{"formula": "trigonal Sn3C", "sg": "P-3m1, No. 164", "xc": "r²SCAN+rVV10", "remark": "doubtful: it includes the strain energy of another functional's geometry", "enthalpy of formation [eV atom⁻¹]": 0.76}
{"formula": "layered MnLi2O3", "sg": "C2/m, No. 12", "case": "biaxially strained by +3% in the (001) plane, cell otherwise fixed", "xc": "LDA", "nearest-neighbor distance averaged over all atoms [Å]": 1.936, "shortest center-to-vertex distance in the O coordination polyhedron [Å]": 1.889, "maximum first-shell O–neighbour separation r_max [Å]": 2.172}
{"formula": "monoclinic CoIrMn2", "sg": "C2/m, No. 12", "xc": "PBEsol", "remark": "not the ground state", "shortest center-to-vertex distance in the Mn coordination polyhedron [Å]": 2.373, "maximum first-shell Mn–neighbour separation r_max [Å]": 2.647}
{"formula": "tetragonal NbVO4", "sg": "I4_1md, No. 109", "xc": "PET-OMat-S (machine-learned potential)", "remark": "without LO-TO splitting", "highest phonon wavenumber at q = 0 (without LO–TO splitting) [cm⁻¹]": 785}
{"formula": "Cs2Ca2Cl5Br", "sg": "Cmmm", "xc": "r2SCAN", "remark": "doubtful", "directionally averaged hole effective mass (harmonic mean) [m₀]": 1.737}
{"formula": "cubic MoAl2", "sg": "Fm-3m, No. 225", "xc": "LDA", "atomic volume [Å³ per atom]": 17.6}
{"formula": "cubic C", "sg": "Fd-3m, No. 227", "case": "under uniaxial strain of -1% in the [110] direction", "xc": "r2SCAN", "lowest zone-centre optic mode frequency (negative when imaginary) [cm⁻¹]": 1323, "ε_∞ (isotropic average)": 5.766, "polarization-averaged long-wavelength refractive index": 2.401, "measured": "unstrained C (diamond, Fd-3m): electronic permittivity 5.66 (square of refractive index), refractive index 2.38 (average index)"}
{"formula": "TbCr2Fe10", "sg": "Immm", "xc": "PBE", "enthalpy of formation [eV atom⁻¹]": 0.00}